Li2SnN2 (space group P-3m1) by r2SCAN meta-GGA => shear elastic modulus 98 GPa, Young's modulus 234 GPa
CrMnSn4 (space group P4/nbm) by r2SCAN meta-GGA => shear elastic modulus 36 GPa, Young's modulus 89 GPa